In1 P1, V_In, BTE-RTA, T = 300 K, q = -3, n_def = 1e20 cm⁻³, carrier-phonon scattering not included by PBEsol (partly with r²SCAN force constants) + T-matrix and Boltzmann transport (remark: the same calculation in r2SCAN missed its lab check on dopants that give free carriers; the defect's scattering is probably a little low; the change in the bonds probably reaches beyond the atoms calculated; from a small supercell, whose images affect the defect strongly; a lower structure may have been missed; this charge state may not be the stable one) => phonon frequency f_50 at 50% of the accumulated κph 0.68 THz, phonon mean free path at 50% cumulative thermal conductivity 570 nm
MgAl₂O₄ spinel [Fd3̄m], B_O defect by DFT-r2SCAN (remark: this charge state isn't settled) => QTAIM charge of the B atom with the defect in the +5 charge state 2.41 e, QTAIM charge of the B atom with the defect in the +3 charge state 0.82 e, QTAIM charge of the B atom with the defect in the +2 charge state 0.09 e, QTAIM charge of the B atom with the defect in the 0 charge state -1.59 e, QTAIM charge of the B atom with the defect in the -1 charge state -2.24 e, QTAIM charge of the B atom with the defect in the -2 charge state -2.87 e